First-principles data

With r2SCAN + T-matrix and Boltzmann transport, we obtain for phosphorus replacing oxygen (P_O) in rhombohedral indium gallium zinc oxide (#160) (orientationally averaged, ordered configuration, Ga3Zn1-coordinated O site, defect charge +1, P displaced off-site on relaxation, 1×10²⁰ defects per cm³, scattering by free carriers not included) (remark: this method missed its lab check on dopants that give free carriers; the defect's scattering is probably a little low; the real, disordered material conducts heat much less well) a phonon thermal conductivity at 300 K with defect-induced force-constant changes but no mass difference of 18.9 W/mK.
Calculations on the etch step (*Si)3Si• + COF2(g) → (*Si)3SiF + COF(g) (the dangling bond taking F from COF2) on Si(111) with a monolayer of H (one on each outermost Si atom) (1.15 nm² slab model) with HSE06-D3(BJ)//r2SCAN+rVV10 with a ωB97M-V cluster correction (remark: r2SCAN+rVV10 missed its lab check on barriers; a lower path may exist; semilocal DFT tends to lower or remove radicals' barriers) yield an energy barrier from the adsorbed reactants to the transition state of 1.46 eV, a TS energy relative to isolated reactants of 1.29 eV, a transition-state energy relative to the adsorbed products of 1.98 eV and a maximum energy increase from any state to any later state along the reaction path, counting desorption of 1.46 eV.
With ωB97M-V/SMD//B3LYP-D4 with no outer waters, we obtain for [Ru(HS)(H2O)5]²⁺ in aqueous solution (octahedral, doublet; ligand, in any protonation state: sulfide) an IAO charge on Ru of 1.16 e, an IAO fragment charge of the HS ligand of -0.21 e, a mean q_IAO per H₂O ligand of 0.21 e, an IAO partial charge of the most positively charged hydrogen atom of 0.450 e and a spin population ρ_s(Ru) of 0.78.
With r2SCAN + Boltzmann transport with a constant relaxation time, we obtain for tetragonal NiCaGeH (#129) (geometry optimized at the r²SCAN level) (remark: this method missed its lab check on Hall coefficients for a constant mean free path; so anisotropic that a polycrystal's value can lie far from the mean) an ordinary Hall coefficient for B ∥ a and ω_cτ ≪ 1 at 295 K (R_H < 0 for electrons) of 2.10 ×10⁻¹⁰ m³/C, a low-field ordinary R_H (295 K, H ∥ c) of -0.953 ×10⁻¹⁰ m³/C and an ordinary R_H at 295 K (low-field limit, directional average, negative if electron-like) of 1.09 ×10⁻¹⁰ m³/C.
With HSE06 on r2SCAN geometries, we obtain for amorphous InGaZnO4 with one added Mg atom (charge state +2, E_F at midgap, averaged over the lowest-energy site of each cell) (remark: not checked against measurements; a learned potential made the glass) a solution energy relative to an isolated Mg atom of -7.11 eV.
With rev-vdW-DF2, we obtain for the conversion of adsorbed Mo(NH2)Cl to adsorbed Mo(HCl)(NH) on Mo/N-terminated β-Mo2N(001) a d(N–H) at the transition state for the bond being cleaved of 2.18 angstrom, a Cl–H distance in the transition state, forming bond of 1.33 angstrom, a transition-state imaginary-mode wavenumber with immobile slab atoms, sign dropped of 377 cm-1, a transition-state net Bader charge of the adsorbate of -0.27 e and a ZPE difference between transition state and initial state of -0.18 eV.
Calculations on monoclinic (P21/c) ZrO2 with Si on 6.25% of cation sites, the dopants filling adjacent cation planes in turn, normal to the polar phase's b axis (relaxed lattice, Zr30Si2O64 simulation cell) with r2SCAN+rVV10 (remark: the monoclinic phase is strongly distorted) yield an average QTAIM atomic charge of Si of 3.29 e, an average QTAIM atomic charge of Zr of 2.68 e and an average QTAIM atomic charge of O of -1.36 e.
With DFT-r2SCAN, we obtain for Ga on Hf's site next to interstitial H in HfZrO4 (Pc) (polar orthorhombic phase, Hf and Zr in alternate (001) planes, charge 0, atom: O with 1 H at 0.98 Å, 1 Ga at 2.04 Å, 1 Hf at 2.36 Å and 1 Zr at 2.38 Å, 1.0 Å from the defect) a ground-state Bader charge of O of -1.35 e and a shift in the QTAIM atomic charge of O from its value in the defect-free crystal of -0.02 e.
With HSE06 on r2SCAN geometries, we obtain for an O atom (bonded to 3 In and 1 Zn at 1.95 to 2.16 Å) in amorphous In-Zn oxide (In:Zn = 1:1) (defect-free, quenched sample 3) (remark: such values missed their lab check; a learned potential made the glass; the sign means little, as η is near 1) a nuclear quadrupole coupling constant C_Q of ¹⁷O of 1.69 MHz.
Calculations on the ligand transfer O* + SOCl2 → O-SOCl* + Cl*, which hands Cl to a top Y atom (originally bonded to 5 O) on (111)-oriented bixbyite Y2O3 with a clean surface (A = 1.94 nm² per surface cell) with HSE06-D3(BJ)//r2SCAN+rVV10 (remark: not checked against measurements; a lower path may exist) yield an intrinsic activation energy (relative to the adsorbed reactant) of 0.54 eV, a transition state energy with respect to the separated reactants of -0.92 eV and a reverse barrier of 1.32 eV.
With r2SCAN+rVV10 on rev-vdW-DF2 geometries, we obtain for an ordered monolayer of the phosphonic acid C18H39O3P (R-PO(OH)2 → RPO3H* + H*, R = octadecyl, H* on a surface anion) on bare monoclinic WO3(001) substrate (Γ = 3.69 molecules nm⁻², 2/cell) (remark: not checked against measurements; protons moved, so the layer isn't quite the equation's product) a monolayer formation energy per molecule from the uncoated substrate and the vapor (negative values favorable) of -3.46 eV.
With DFT-r2SCAN, we obtain for a Zn atom (bonded to 4 O; 3.27 Å from the defect) at interstitial H (charge -1; as H on metal; nearest metals Zn at 1.6 Å, Ga at 2.6 Å, Zn at 2.6 Å, Zn at 3.0 Å and Ga at 3.1 Å) in gallium zinc oxide (amorphous, 1 Ga per 1 Zn) (remark: not checked against measurements; a learned potential made the glass; usually not the lowest form at this charge; without the cell's charged background, about 0.2 eV higher per unit of positive charge; with the core hole its sign may differ) a Zn 1s BE shift (initial state only) vs. mean Zn BE of the defect-free film of 0.15 eV and an initial-state chemical shift of the Zn 1s XPS binding energy from the same atom's defect-free value of -0.23 eV.
With RPBE//r2SCAN+rVV10, we obtain for the reaction Al* + 3 F* + 2 NH3(g) → Al vacancy + AlF(NH2)2(g) + 2 HF(g) at a top Al atom (originally bonded to 5 F) on α-AlF3(01-12) at its fivefold-coordinated site (A = 1.92 nm² per surface cell) (remark: r2SCAN+rVV10 missed its lab check on which materials etch) an overall reaction energy per removed atom of 5.10 eV.
With rev-vdW-DF2//r2SCAN+rVV10, we obtain for the reaction Mo(NtBu)2(NMe2)2 → Mo(NtBu)(NMe2)2* + NtBu* (Mo(NtBu)2(NMe2)2 = bis(tert-butylimido)bis(dimethylamido)molybdenum) at a full inhibitor layer of ethanol (bound by EtOH → C2H5O* + ½ H2; 6.7 per nm²), less one molecule per cell, on bare tungsten(110) (slab cell with a surface area of 1.48 nm²) (remark: not checked against measurements; from a constrained structure, not a true saddle; its electronic state is in doubt; the reference layer relaxed to a lower form) an E_TS relative to the separated reactants of 5.47 eV, an E_a from the adsorbed state of 6.16 eV and a ΔE‡ shift of the TS level by the inhibitor (inhibited − uninhibited, best site on each) of 9.92 eV.
Calculations on an extra Ge atom in hydrogenated amorphous silicon nitride (SiN:H) with 20% H (mean over cells' lowest sites) with PBEsol on r2SCAN geometries (remark: not checked against measurements; the glass is a bond-switching model; the guest binds to a flaw of the glass in some cells) yield a (2+/0) transition level above the valence band of 1.10 eV.
Calculations on Sn on Hf's site in monoclinic HfO2 (P21/c) (net spin 0 μB at charge 0 and 1 μB at charge -1) with DD-r2SCAN (remark: one charge is never the lowest (negative U); such values missed their lab check) yield a vertical optical transition energy for electron ionization at q = -1 of 2.68 eV.
Calculations on the reaction (O)2AlCl* + H2O → (O)2Al(OH)* + HCl (co-reactant's ligand exchange; following O-H* + AlCl3 → O-AlCl2* + HCl and then O-H* + O-AlCl2* → (O)2AlCl* + HCl; the grafted Al is bonded to two O and one OH of the surface) on hydroxylated α-Al2O3(0001) surface (15.3 bridging OH nm⁻²) (lateral cell area of 1.37 nm²) with transition-state theory on r2SCAN+rVV10 (remark: this method missed its lab check on barriers; the products lie above the transition state; the saddle may be that of another motion) yield a base-10 logarithm of the per-site rate (s⁻¹, per free site) of barrier crossing from the gas at 1 Torr and 100 °C of 4.0, a base-10 logarithm of the per-site rate (s⁻¹, per free site) of barrier crossing from the gas at 1 Torr and 200 °C of 3.6, a base-10 logarithm of the per-site rate (s⁻¹, per free site) of barrier crossing from the gas at 1 Torr and 300 °C of 3.3, a base-10 logarithm of the per-site rate (s⁻¹, per free site) of barrier crossing from the gas at 1 Torr and 400 °C of 3.2, a log10 of the rate constant in s⁻¹ from the adsorbed state at 100 °C of 5.9 and a log10 of the rate constant in s⁻¹ from the adsorbed state at 200 °C of 7.2.
With rev-vdW-DF2, we obtain for the reaction Ir(cyclo[C(CHCH3)CHCHCHCH])* → Ir* + cyclo[C(CHCH3)CHCHCHCH]* on Si-terminated IrSi(011) (axes b < a < c) (remark: this method missed its lab check; the saddle is mainly another motion than the bond's breaking) a forward activation barrier from the adsorbed reactant of 1.75 eV.
With ωB97M-V/SMD//B3LYP-D4, we obtain for the aqueous cleavage of the Si-Si bond of SiF-Si under the dimer of a nine-atom cage cut from Si(100) and capped with H (a cluster model of silicon) by HF (plus 3 explicit H2O, etchant conc. 1 M, proceeding associatively) (remark: this method missed its lab check) a maximum Gibbs energy rise from the reactants or any minimum to a later transition state at 25 °C of 81.8 kJ mol⁻¹, a base-10 logarithm of the per-bond Eyring rate in s⁻¹ at 25 °C and an etchant concentration of 1 mol L⁻¹ of -1.5 and a common logarithm of the per-bond second-order rate constant k_2 in L mol⁻¹ s⁻¹ (Eyring theory, 25 °C, infinite dilution) of -1.5.
With optB88-vdW//rev-vdW-DF2, we obtain for the (213) face of tetragonal tantalum trialuminide (#139) (outer planes as cut: Al/Al/Al/Ta at depths of 0.0/0.4/0.7/1.1 Å, axes: 3.8 × 3.8 × 8.6 Å) (remark: not checked against measurements) a surface energy γ (at mid-range chemical potentials) of 1.79 J/m^2.
Calculations on an In atom (with a share of the trapped electrons; neighbours O at 2.15, 2.19, 2.41, 2.41 and 2.47 Å; nearest metal In at 2.86 Å; 1.87 Å from the defect) at an O vacancy (charge 0; the missing O was bonded to 3 In and 1 Ga; nearest metals In at 1.5 Å, In at 1.9 Å, Ga at 2.4 Å, In at 2.8 Å and Zn at 3.2 Å) in amorphous mixed oxide of indium, gallium and zinc in the atomic proportions 2:1:1 with LAK ΔSCF on r2SCAN geometries (remark: not checked against measurements; a learned potential made the glass; includes a lasting rearrangement of the glass) yield an In 3d chemical shift in binding energy, referenced to the average of all In sites in the defect-free film of 0.11 eV.
With DFT-HSE06, we obtain for a vacancy–oxygen defect pair (V_Si–O_C) in 4H-silicon carbide (C_h–Si_k site pair, total magnetization 2 μ_B (q = 0) and 1 μ_B (q = -1)) a mass-weighted atomic displacement between the relaxed 0 and -1 charge states of 0.72 amu^½ Å and a largest atomic displacement between the 0 and -1 charge states of 0.05 angstrom.
Calculations on nitrogen substituting for oxygen in amorphous In2O3 (on a threefold-coordinated O site with In neighbors at 2.09, 2.10 and 2.17 Å in the pristine host) with DD-PBE0 (remark: a learned potential made the glass; not checked against measurements, and a related check on crystals missed; a single hole may be bound too weakly; one site in one model) yield a (1+/0) donor level below the conduction band of 1.31 eV, a (0/1−) acceptor level below the conduction band of -0.07 eV, a (1+/0) donor level above the valence band of 1.22 eV and a (0/1−) acceptor level above the valence band of 2.60 eV.
Calculations on a C atom (bonded to 3 H and Al, and to Mg of the surface) of intact adsorbed AlMe3 on clean MgO(100) (coverage = 0.71/nm2) with r2SCAN on r2SCAN+rVV10 geometries yield a ground-state Bader charge of C of -0.77 e, a Bader charge of C with the core hole (hole charge included) of -1.42 e and a Bader electron gain ΔN of the adsorbate in response to core ionization (overestimates the transferred charge) of 0.11.